SiO2 on Si0.75Ge0.25(110) strained to Si, Si dangling bond (backed by three Si, a centre of the Pb family) near the interface, 0.7 Å into the Si0.75Ge0.25 from interface 2, total charge -1, reaction: Si-H + H in a bond of the channel → bare Si + H2 | HISS (remark: one path at one site in one model; the bonds that change differ from those named; a higher saddle may be missing; a lower spin state wasn't relaxed; the same calculation in HSE06 missed its lab check) | energy of the transition state relative to the neutral dangling bond alone, H2 in the gas and an electron at the conduction edge of Si0.75Ge0.25 1.76 eV